Simulation summary

With r²SCAN, we obtain for MgTaCo2 (space group P4/mmm) (+0.8% biaxial strain in the (001) plane) (remark: without LO-TO splitting) a highest optical phonon frequency at Γ of 300 cm-1.

With PET-MAD-S 1.6 (machine-learned potential), we obtain for MoPAs (space group C2/m) a lowest zone-center optical phonon frequency (negative if imaginary) of 143.4 cm-1.

Calculations on tetragonal PbTiO3 (space group P4mm) (+0.75% shear strain between [001] and [100]) with PET-OMAD-S (machine-learned potential) yield a strain energy of 0.122 meV/atom and a tangential stress of 0.408 GPa.

With WC, we obtain for PbSn3Se2S2 (space group Cmmm) an average volume per atom of 26.1 Å3/atom.

With HISS+SOC, we obtain for CdHg$_{2}$ZnS$_{4}$ (space group No. 8) (remark: without LO-TO splitting) a highest optical phonon frequency at Γ of 325 cm-1.

Calculations on Nb$_{2}$TaRh (space group No. 123) with r²SCAN yield a (ρλ)_ab of 7.870 10⁻¹⁶ Ω m² and a c-axis resistivity scaling figure of merit (ρ$_{0λ}$) of 11.08 10⁻¹⁶ Ω m².

Calculations on LaRh$_{2}$NiB (space group No. 123) with HSE yield an electronic density of states near the Fermi level (within about 0.2 eV) of 0.121 states/eV per atom, a G$_{Hill}$ of 61.88 GPa, an E$_{Hill}$ of 165.6 GPa, a second-order elastic constant C$_{11}$ of 292.1 GPa, a second-order elastic constant C$_{12}$ of 129.0 GPa and a second-order elastic constant C$_{13}$ of 106.1 GPa.

With GGA-PBEsol, we obtain for LaScO$_{3}$ (lanthanum scandate) (space group No. 11) a G$_{Hill}$ of 47.14 GPa, an E$_{Hill}$ of 122.6 GPa, a VRH Poisson's ratio of 0.301, a polycrystalline longitudinal elastic wave velocity v$_{l}$ of 5.785 km s⁻¹ and a polycrystalline transverse sound velocity of 3.088 km s⁻¹.

Calculations on Cu2In (space group Cmcm) (at 4 GPa) with MS-B86bl yield an electronic density of states near the Fermi level (within about 0.2 eV) of 0.271 states/eV per atom.

With r²SCAN, we obtain for RbCsSc$_{2}$Se$_{4}$ (space group No. 187) a calculated bandgap energy of 1.76 eV.

With DD-RSH-CAM, we obtain for LiZrPdIn (space group No. 216) (on the lattice of LiTiPdIn) a calculated minimum vertical band gap of 1.221 eV.

With LDA, we obtain for PbSi$_{5}$C$_{2}$ (space group No. 38) a calculated bandgap energy of 0.00 eV.